DFT results

| Formula | Symmetry | Case | Theory | Remark | Result |
|---|---|---|---|---|---|
| wurtzite GaN | - | Pb_{Ga} | r²SCAN | this charge state isn't settled | net atomic charge of Pb from Bader analysis, defect charge state +1 1.62 e; net atomic charge of Pb from Bader analysis, defect charge state -1 1.01 e |
| InAl7N8 | Cm | Pb on In's site, an ordered alloy | r²SCAN | - | net atomic charge of Pb from Bader analysis, defect charge state +1 1.59 e; net atomic charge of Pb from Bader analysis, defect charge state 0 1.20 e; net atomic charge of Pb from Bader analysis, defect charge state -1 0.91 e |